Crystal & Symmetry & Method & Calculated direct gap E$_g$,dir [eV] \\
\hline
HfSnS$_4$ & P3m1 & GW (G₀W₀@HSE06) & 2.949 \\